{"formula": "NiCu₂Al", "sg": "I4̄m2", "case": "(100) surface, 9.1 Å thick", "xc": "MS-PBEl", "mean density of states in a window of roughly ±0.2 eV centred on EF [states/eV per atom]": 0.457}
{"formula": "GeS₂", "sg": "P4₂/nmc", "case": "Mn_Ge, substituted fraction x = 1/8", "xc": "r²SCAN+D3(BJ)", "total magnetic moment per cell [μ_B]": 3.002, "largest on-site spin moment [μ_B]": 3.513}
{"formula": "ScCuOS", "sg": "P4/nmm", "case": "(100) surface, 3.6 Å thick", "xc": "PBEsol", "electron affinity χ [eV]": 3.33}
{"formula": "Ga6Te4SeS", "sg": "Cm", "case": "sheet, 1 layer", "xc": "HSE12", "average electron effective mass [m₀]": 0.34}